When Cs2RbTiBr6 (space group Pmmn, #59) is calculated with r2SCAN+U+rVV10, the electron density of states mass is 2.6 m_e, the effective density of conduction states at 300 K is 1e+20 per cm³, the distance to the next conduction band of its spin is 0.00 eV, the distance to the conduction bottom of the other spin is 0.66 eV, the hole mass is 6.2 m_e and the hole density of states mass is 3.0 m_e.